When Mo at the Σ5 symmetric tilt grain boundary with [001] tilt axis and (210) GB plane in bcc W (one impurity atom per 0.90 nm²) is calculated with RPBE (remark: the same calculation in r2SCAN missed its lab check), the lowest segregation energy, referenced to a substitutional site in bulk W (negative values favour segregation) is -0.20 eV.